Simulation summary

| Compound | System | Method | Remark | Cl 2p3/2 BE shift (after adding the work function of the surface without adsorbates, reference: Cl attached to W in WOCl4 vapor) [eV] | Initial-state term of ΔE_B(Cl 2p3/2) relative to Cl attached to W in WOCl4 gas, after adding the work function Φ of the adsorbate-free surface [eV] | Final-state relaxation contribution to the Cl 2p3/2 chemical shift from chlorine bonded to tungsten in the free WOCl4 molecule, vacuum-referenced by adding the adsorbate-free surface's work function [eV] |
|---|---|---|---|---|---|---|
| bare RuAl(110) | Cl atom (bonded to Al and 2 Ru of the surface) of reacted WOCl4 (split into Cl3OW (on Al and Ru) and Cl (on Al and Ru)), coverage 1.00 per nm² | r2SCAN ΔSCF on r2SCAN+rVV10 geometries | not checked against measurements; other products may be lower | -2.64 | -0.02 | -2.62 |